First-principles data

Formula	Functional	Remark	kAF (T = 300 K) [W/mK]	Thermal diffusivity coefficient at room temperature [mm²/s]
amorphous 41.4In₂O₃–43.8GeO₂–14.8Ga₂O₃ (mol%)	r²SCAN+rVV10	a learned potential made the glass; this method failed its lab check; its conductivities tend to be low	0.718	0.296
a-Si₀.₇₄Al₀.₂₆O₁.₆₅₄N₀.₁₄₄	r²SCAN+rVV10	a learned potential made the glass; this method failed its lab check; its conductivities tend to be low	0.931	0.523
a-Ge₂₂Te₅₅Se₂₃	r²SCAN+rVV10	a learned potential made the glass; this method failed its lab check; its conductivities tend to be low	0.125	0.106
amorphous 42.9Nb₂O₅–47.1HfO₂–10TeO₂ (mol%)	r²SCAN+rVV10	a learned potential made the glass; this method failed its lab check; its conductivities tend to be low	0.753	0.333
a-Si₀.₇₆Ca₀.₂₄O₁.₃₂₄N₀.₂₉₁	r²SCAN+rVV10	a learned potential made the glass; this method failed its lab check; its conductivities tend to be low	0.900	0.462
a-Ge₂₃Sb₁₁Se₆₆	r²SCAN+rVV10	a learned potential made the glass; this method failed its lab check; its conductivities tend to be low	0.143	0.113
amorphous Si60La40 oxide	r²SCAN+rVV10	a learned potential made the glass; this method failed its lab check; its conductivities tend to be low	0.628	0.316
amorphous Hf50Lu39Si11 oxynitride with 13% N	r²SCAN+rVV10	a learned potential made the glass; this method failed its lab check; its conductivities tend to be low	0.725	0.299
amorphous 31.6Ta₂O₅–34.2WO₃–22.4GeO₂–11.8TiO₂ (mol%)	r²SCAN+rVV10	a learned potential made the glass; the cells have voids; this method failed its lab check; its conductivities tend to be low	0.543	0.273
a-Ge₂₂In₁₇Te₆₁	r²SCAN+rVV10	a learned potential made the glass; this method failed its lab check; its conductivities tend to be low	0.143	0.119
amorphous 70.1ZnO–29.9In₂O₃ (mol%)	r²SCAN+rVV10	a learned potential made the glass; this method failed its lab check; its conductivities tend to be low	0.776	0.298
amorphous 94.2SiO₂–5.8Al₂O₃ (mol%)	r²SCAN+rVV10	a learned potential made the glass; this method failed its lab check; its conductivities tend to be low	0.946	0.563
amorphous Ti65Al35 oxide	r²SCAN+rVV10	a learned potential made the glass; this method failed its lab check; its conductivities tend to be low	1.26	0.488
amorphous 82.4SiO₂–17.6Y₂O₃ (mol%)	r²SCAN+rVV10	a learned potential made the glass; this method failed its lab check; its conductivities tend to be low	0.764	0.389
amorphous 67In₂O₃–17Ga₂O₃–16Al₂O₃ (mol%)	r²SCAN+rVV10	a learned potential made the glass; this method failed its lab check; its conductivities tend to be low	0.769	0.308
amorphous 72.4Ta₂O₅–27.6WO₃ (mol%)	r²SCAN+rVV10	a learned potential made the glass; this method failed its lab check; its conductivities tend to be low	0.602	0.296
a-Ge₃₈.₁Sb₉.₅₂Te₅₂.₃₈	r²SCAN+rVV10	a learned potential made the glass; this method failed its lab check; its conductivities tend to be low	0.169	0.132
a-Hf₀.₅₉La₀.₄₁O₁.₁₁₃N₀.₄₅₅	r²SCAN+rVV10	a learned potential made the glass; this method failed its lab check; its conductivities tend to be low	0.727	0.329
a-As₄₅Se₃₅S₂₀	r²SCAN+rVV10	a learned potential made the glass; this method failed its lab check; its conductivities tend to be low	0.152	0.110
amorphous 43.8Al₂O₃–26.6ZrO₂–12.5La₂O₃–17.2TiO₂ (mol%)	r²SCAN+rVV10	a learned potential made the glass; this method failed its lab check; its conductivities tend to be low	1.02	0.424
amorphous HfO2	r²SCAN+rVV10	a learned potential made the glass; this method failed its lab check; its conductivities tend to be low	0.862	0.335
amorphous 60.1TiO₂–25.2Nb₂O₅–14.7Ta₂O₅ (mol%)	r²SCAN+rVV10	a learned potential made the glass; this method failed its lab check; its conductivities tend to be low	0.879	0.371
a-As₃₂Se₃₉Te₂₉	r²SCAN+rVV10	a learned potential made the glass; this method failed its lab check; its conductivities tend to be low	0.136	0.107
a-Ge₂₅As₁₅Te₆₀	r²SCAN+rVV10	a learned potential made the glass; this method failed its lab check; its conductivities tend to be low	0.131	0.108